First-principles data

Bi6S2Se2Te5 (C2/m, no. 12) was studied in HISS, where its calculated direct gap Eg,dir equals 1.153 eV.
Bi2Se3 (P21/m) was studied in vdW-DF3-opt1, where its calculated direct gap Eg,dir equals 0.948 eV. Experimentally, Bi2Se3 (tetradymite, R-3m) has a band gap of 0.27 eV (298 K).
Within DFT (PBEsol), ordered Hf0.5Zr0.5O2 (P2_1/m, no. 11) (lattice parameters set to HfTiO4 values) is found to have a calculated direct gap Eg,dir of 4.900 eV.
Within evGW0@r²SCAN, CdMg2Te6Zn3 (P3m1, no. 156) (biaxially strained by +1.6% in the (0001) plane) is found to have a calculated direct gap Eg,dir of 2.397 eV.
Within vdW-DF-cx, CuC2NH2Br (P-1, no. 2) (biaxially strained by -1.2% in the (010) plane) is found to have a calculated direct gap Eg,dir of 1.140 eV.
ordered Mg0.2Hg0.8S0.8Se0.2 (R3m, no. 160) (biaxially strained by +1.6% in the (0001) plane) was studied in HISS, where its calculated direct gap Eg,dir equals 1.159 eV, its E_strain equals 4.342 meV atom⁻¹ and its average in-plane stress (tensile positive) equals 1.699 GPa.
Within r²SCAN+rVV10, high-temperature tetragonal NbO5P is found to have a calculated direct gap Eg,dir of 4.023 eV.
Ba2O5RbTa (Immm, no. 71) (biaxially strained by -1.6% in the (010) plane) was studied in evGW0@PBEsol, where its calculated direct gap Eg,dir equals 5.065 eV.
Within hybrid DFT (HSE06), CdNaO4P (I-4, no. 82) (biaxially strained by -3% in the (100) plane) is found to have a calculated direct gap Eg,dir of 5.528 eV.
BaSrTe2 (R-3m) (-1.5% uniaxial strain along [11-20]) was studied in RS-DDH, where its calculated direct gap Eg,dir equals 3.239 eV.
IrMgTlZr (F-43m, no. 216) was studied in hybrid DFT (HSE06), where its calculated direct gap Eg,dir equals 1.618 eV.
MgLiCuSnS4 (I-4) was studied in RS-DDH+SOC, where its calculated direct gap Eg,dir equals 2.505 eV.